Computed values

| Crystal | Space group | Case | Method | Remark | Formation energy from the elements [eV per atom] | experimental value |
|---|---|---|---|---|---|---|
| Al₂NY₆ | Fm3̄m | - | GGA-PBEsol | - | -0.62 | - |
| AlNaO₆Sn₂ | R3 | - | r²SCAN | - | -2.19 | - |
| ordered Al₀.₂₅In₀.₇₅Se | Pm3̄m | - | SOGGA | - | -0.37 | - |
| AuMgTiZn | F4̄3m | - | PBEsol+SOC | - | -0.35 | - |
| CsLiTe | P4/nmm | - | GGA-PBEsol | - | -1.08 | - |
| CoI₆Sn₂ | C2/m | - | r²SCAN | doubtful: it includes the strain energy of another functional's geometry | -0.57 | - |
| NaSTl | P3m1 | - | PET-OMat-S (machine-learned potential) | - | -0.67 | - |
| Sb₂Sn₂Sr | R3̄m | - | r²SCAN | - | -0.42 | - |
| HfSi2C3 | Imm2 | - | SevenNet-0 (machine-learned potential) | - | -0.24 | - |
| AlAsIn₂Sb₂ | I4̄m2 | - | LDA | - | -0.15 | - |
| As₂Ga₃In₂N₃ | R3m | - | MACE-MPA-0 (machine-learned potential) | - | -0.02 | - |
| MgZnTe2 | I-42d | - | rev-vdW-DF2 | doubtful: it includes the strain energy of another functional's geometry | -0.64 | - |
| NSc₂Si₂Y₂ | I4/mmm | - | AM05 | doubtful: it includes the strain energy of another functional's geometry | -1.15 | - |
| ordered Mg₀.₅Zn₀.₅Se₀.₂₅Te₀.₇₅ | P4̄m2 | - | r²SCAN | - | -0.84 | - |
| LiNaNb2Se6 | Pmm2 | - | LDA | doubtful: it includes the strain energy of another functional's geometry | -0.60 | - |
| ordered CuLuS₀.₅Te₁.₅ | C2 | - | MACE-MPA-0 (machine-learned potential) | - | -0.92 | - |
| AgBi₃O₆ | P2/m | - | HSE | - | -0.75 | - |
| W2Mo2GeSi7 | P4mm | - | r²SCAN | - | -0.33 | - |
| ScHfIrCu | F-43m | - | GGA-PBEsol | - | -0.62 | - |
| chalcopyrite AgGaSe₂ | - | - | GGA-PBEsol | - | -0.41 | formation enthalpy -239.4 kJ/mol (298 K, EMF) |
| Ca₃CuMnO₅ | Imm2 | - | r2SCAN+rVV10 | - | -2.53 | - |
| Al₅CoTa₂ | Cmmm | - | r²SCAN | not the ground state | -0.23 | - |
| CNNbTa | Imm2 | - | GGA-PBEsol | - | -0.79 | - |
| B₄NbZr | Pmma | superlattice period 2 + 2 | TM | - | -0.96 | - |
| TiW5Sb2 | P-4m2 | - | HSE | - | 0.23 | - |
| AgAlCu₂ | Ama2 | - | HSE | doubtful: it includes the strain energy of another functional's geometry | -0.08 | - |
| AuPd2In | P4/mmm | - | r²SCAN | - | -0.48 | - |
| Co₃IrSi₄ | R3 | - | LDA | doubtful: it includes the strain energy of another functional's geometry | -0.71 | - |
| Zn2GeO4 | Cmmm | - | GGA-PBEsol | - | -1.56 | - |
| Hf2SnSiO8 | Cmm2 | - | HSE | - | -2.89 | - |
| CuHg₂InSe₄ | Cm | - | vdW-DF3-opt1 | - | -0.25 | - |
| Cu₂Mo₃ | I4/mmm | - | mBEEF | - | 0.26 | - |